Calculated properties

formula  system  theory  remark  vertical emission energy if radiative (electron capture at charge +2) [eV]  vertical photoionization energy (electron release from charge +1) [eV]  vertical emission energy if radiative (hole capture at charge +1) [eV]  vertical photoionization energy (hole release from charge +2) [eV]
alpha-aluminum(III) oxide  La-vacancy pair (LaAl–VO), total magnetic moment 0 μB for q = +2 and 1 μB for q = +1, metastable configuration at q = +2  r2SCAN  such energies were too low in their lab check  2.64  5.50  1.66  4.51